First-principles data

| Compound | Symmetry | System | Functional | E$_{form}$ [eV] |
|---|---|---|---|---|
| tetragonal nickel disilicide | #139 | neutral nickel vacancy (VNi), under -0.75% of biaxial strain in the (001) plane, 24-atom cell, Ni-rich | PET-OMat-S (machine-learned potential) | 2.33 |